First-principles data

According to r2SCAN, YZn₂Ga (Amm2, orthorhombic) has an interband imaginary permittivity ε″ at 3 eV of 18 and an interband imaginary permittivity ε″ at 5 eV of 7.3.

At the r2SCAN level, LiRhZnSn (F-43m, cubic) shows a small-sphere absorption in water over the 400–700 nm range of 24 μm²/μm³ and a small-sphere absorption in water over the 700–1350 nm range of 6.3 μm²/μm³.

At the r2SCAN level, Mo₂Ru₅AlB₂ (P4/mbm, tetragonal) shows a 2p-projected electron count per B site in the occupied bands of 2.4 and a B 2p-band center vs. EF (occupied states) of -4.82 eV.

At the r2SCAN+U level, CoCrWO₆ (P4₂nm, tetragonal) shows a first-order pressure coefficient of the electronic gap of -9.6 meV/GPa, a computed hydrostatic deformation potential of the gap (dE_g/dlnV) of 2.12 eV, a fractional change in magnetic moment per fractional change in volume of 1.41 and an incompressibility K of 221 GPa.

According to r2SCAN, TiNiAl2 (P4/mmm) has a plasma frequency of 4.34 eV, a root-mean-square Fermi velocity of 4.77 ×10⁵ m/s, a product of resistivity and mean free path of 13.2 ×10⁻¹⁶ Ω m², a minimum plasma energy ħω_p of 4.20 eV, a max. plasma freq. of 4.61 eV and an electrical resistivity times electron mean free path (ρ·λ) for transport along the best axis of 13.0 ×10⁻¹⁶ Ω m².

According to r2SCAN, YIrCu (Imma, orthorhombic) has an unscreened Drude plasma frequency ħω_p of 3.80 eV, a lowest of the three principal unscreened plasma energies of 3.62 eV, a lowest plasmon energy of 13.36 eV, a plasmonic figure of merit −ε′/ε″ at 633 nm of 0.03, an αs (opaque sample) of 40 % and a daylight transmission at 10 nm thickness of 19 %.

According to r2SCAN, LaPd₆As₄ (P-6m2, hexagonal) has a 4s-projected electron count per As site in the occupied bands of 1.6, an As 4s-band center vs. EF (occupied states) of -11.71 eV, a 4p-projected electron count per As site in the occupied bands of 3.5 and an As 4p-band center vs. EF (occupied states) of -4.29 eV.

According to r2SCAN, MgPtBi (F-43m, cubic) has an elastic shear modulus of 32.9 GPa, a Young's modulus of 88.3 GPa, a lateral contraction ratio ν of 0.34, a ρ of 10.5 g/cm^3, an incompressibility K of 92.1 GPa and a universal anisotropy of 0.00.